Within PBEsol+DMFT, CrCoP₂ [Pmc2₁] is found to have a largest screened d-shell local moment in the paramagnetic phase of 0.644 μ_B and a maximum instantaneous local moment of a d shell of 2.003 μ_B.

Within PBEsol+DMFT, the neutral sulfur self-interstitial in VWS₂Se₂ [Pm] (supercell size: 24 atoms) is found to have a largest screened d-shell local moment in the paramagnetic phase of 0.549 μ_B and a maximum instantaneous local moment of a d shell of 1.849 μ_B.